First-principles data

We ran PBEsol on In2FeF4 (space group I4/mmm, No. 139) and found that its net spin moment is 0.57 Bohr magnetons per atom.

We ran HSE06 on a sheet of SnGeSSe3 (remark: doubtful) and found that its VBM depth below vacuum is 6.44 eV.